DFT results

## Nb4BC7 (P-6m2)
RPA@r²SCAN results
remark: doubtful: the cell and its end members may not have kept one structure
excess enthalpy over a mechanical mixture of P63/mmc NbB₂ and P63/mmc NbC₂: -71.05 meV atom⁻¹